When orthorhombic MgMnS2 (1 0 2) (Pmn21) is calculated with r2SCAN+rVV10, the surface energy γ is 0.73 J m⁻².